DFT results

Crystal & Space group & Functional & Total magnetic moment per atom [μB per atom] \\
\hline
Nb$_{2}$CP MAX phase & - & DFT (PBEsol) & 0.0 \\
PdAuIn$_{2}$ & Fm$\bar{3}$m, #225 & DFT (r2SCAN) & 0.0 \\
MoOsBe & Pnma, #62 & DFT (r2SCAN) & 0.0 \\
U$_{2}$CoGe$_{2}$ & C2/m, #12 & DFT (r2SCAN) & 0.0 \\